Computed values

DFT-r2SCAN run on BiSc4SbSe2 in P2/m, no. 10 finished: shear modulus = 45.8 GPa, Young's modulus = 114 GPa, Poisson ratio = 0.25, density = 5.98 g/cm³, hydrostatic bulk modulus = 74.7 GPa, universal anisotropy index = 0.76
DFT-r2SCAN run on Bi2SnPd7P2 in I4/mmm, no. 139 finished: shear modulus = 36.4 GPa, Young's modulus = 98.8 GPa, Poisson ratio = 0.36, density = 9.72 g/cm³, hydrostatic bulk modulus = 117 GPa, universal anisotropy index = 0.92